Calculated properties

Crystal	System	Method	Remark	Result
otherwise H-terminated Si(001)-(2×1)	reaction C2H2(g) → C2H2* (addition to dangling bonds; one C atom bonds to each site) at the two atoms of one dimer (bare Si and bare Si), A = 2.36 nm² per surface cell	r²SCAN+rVV10	not checked against measurements	adsorption energy before reaction (negative if bound) -0.51 eV; ΔE_rxn from the separated reactants to the product -3.14 eV
Si0.5Ge0.5(100) (2×1) reconstruction with one Cl on each atom of the dimers	etch step (*Si)2(*SiCl)GeCl + HCl(g) → (*Si)2GeCl2 + *SiHCl (HCl breaking the Ge-Si dimer bond), Ge site with initial d(Ge–Cl) = 2.16 Å and d(Ge–Si) = 2.40, 2.41, 2.46 Å, 1.22 nm² supercell	r²SCAN+rVV10	not checked against measurements; one random arrangement of the alloy	adsorption energy before reaction (negative if bound) -0.16 eV; ΔE from the separated reactants to the product 0.16 eV
α-cristobalite SiO2(101) with 4.9 Si-CH3 per nm²	etch step (*O)3Si(CH3) + H2O(g) → (*O)2Si(CH3)(OH) + *OH (H2O breaking the Si-O back bond), simulation cell of 1.63 nm²	RPBE//r²SCAN+rVV10	not checked against measurements	reactant adsorption energy (negative if bound) 0.11 eV; reaction energy ΔE_r (product relative to isolated reactants) 1.77 eV; reaction energy from separated reactants to product at the most favorable site found 0.47 eV
bilayer-stepped 4H-SiC(0001):H surface	reaction SiCl2(g) + H* → SiHCl2* (insertion in a surface bond) at a surface C atom at a step's edge, A = 2.62 nm² per surface cell	ωB97M-V//r²SCAN+rVV10	not checked against measurements	adsorption energy before reaction (negative if bound) -0.47 eV; ΔE_rxn from the separated reactants to the product -1.25 eV
HfF4(100)	ligand transfer F* + BCl3 → Cl* + BFCl2, which hands Cl to a top Hf atom (originally bonded to 6 F), surface area of 1.52 nm² per cell	rev-vdW-DF2//r²SCAN+rVV10	not checked against measurements	adsorption energy before reaction (negative if bound) -0.37 eV; reaction energy from the separated reactants to the separated products -0.30 eV; energy of the adsorbed product state with respect to the separated reactants -0.34 eV; desorption energy of the product molecule 0.04 eV
otherwise Cl-covered Ge(001)-2×1	reaction Ge2H6(g) → GeH3* + GeH3* (dissociative adsorption) at the two atoms of one dimer (bare Ge and bare Ge), 2.56 nm² cell	rev-vdW-DF2//r²SCAN+rVV10	not checked against measurements	adsorption energy before reaction (negative if bound) -0.77 eV; ΔE_rxn from the separated reactants to the product -1.81 eV
hydroxylated α-Al2O3(0001) surface (15.3 bridging OH nm⁻²)	reaction O-H* + SiH3(NSi2H6) → O-SiH3* + disilazane (first ligand exchange), A = 1.37 nm² per surface cell	HSE06-D3(BJ)//r²SCAN+rVV10	not checked against measurements	adsorption energy before reaction (negative if bound) -0.77 eV; reaction energy from separated reactants to separated products -0.46 eV; reaction energy from separated reactants to separated products, best site found -0.66 eV; pre-desorption reaction energy, from separated reactants to adsorbed products -1.43 eV; desorption energy E_des (gaseous product) 0.98 eV
hydroxylated monoclinic ZrO2(001) with 7.5×10¹⁴ cm⁻² bridging OH groups	reaction O-Hf(NEtMe)3* + H2O → O-Hf(NEtMe)2(OH)* + HNEtMe (co-reactant's ligand exchange; following O-H* + Hf(NEtMe)4 → O-Hf(NEtMe)3* + HNEtMe; the grafted Hf is bonded to two O and one OH of the surface), A = 1.07 nm² per surface cell	r²SCAN+rVV10	not checked against measurements	adsorption energy before reaction (negative if bound) -0.96 eV; reaction energy from separated reactants to separated products -0.70 eV; reaction energy from separated reactants to separated products, best site found -1.23 eV; pre-desorption reaction energy, from separated reactants to adsorbed products -1.32 eV; desorption energy E_des (gaseous product) 0.62 eV
clean GaN(10-10)	reaction Ga(CH3)3(g) → Ga(CH3)2* + CH3* (dissociative adsorption; Ga(CH3)2 goes to the N atom and CH3 to the Ga atom) at two bonded surface atoms (bare Ga and bare N), 1.32 nm² cell	RPBE//r²SCAN+rVV10	not checked against measurements	adsorption energy before reaction (negative if bound) -0.15 eV; ΔE_rxn from the separated reactants to the product -1.19 eV
hydroxylated monoclinic HfO2(-111) with 2.3 terminal and 2.3 bridging OH/nm²	reaction OH* + EtSH → SEt* + H2O (surface group's replacement), A = 1.31 nm² per surface cell	ωB97M-V//r²SCAN+rVV10	not checked against measurements	adsorption energy before reaction (negative if bound) -1.10 eV; reaction energy from separated reactants to separated products 0.06 eV; reaction energy from separated reactants to separated products, best site found -0.18 eV; pre-desorption reaction energy, from separated reactants to adsorbed products -1.02 eV; desorption energy E_des (gaseous product) 1.07 eV
β-Si3N4(0001) with 6.0 NH2 and 6.0 NH per nm²	etch step (*N)2(*NH)SiF + HF(g) → (*N)(*NH)SiF2 + *NH (HF breaking the Si-N back bond (to *N), with a neighbouring group of the surface as the proton's relay), 1.50 nm² cell	rev-vdW-DF2//r²SCAN+rVV10	not checked against measurements	adsorption energy before reaction (negative if bound) -0.74 eV; ΔE from the separated reactants to the product 0.23 eV; reaction energy from the separated reactants to the product, at the best site found -0.18 eV
hydroxylated β-Ga2O3(010), with 5.8 terminal OH and 5.8 bridging OH per nm²	reaction O-H* + SiMe3(NMe2) → O-SiMe3* + HNMe2 (first ligand exchange), 1.37 nm² cell	r²SCAN+rVV10	not checked against measurements	adsorption energy before reaction (negative if bound) -0.95 eV; reaction energy from separated reactants to separated products -0.98 eV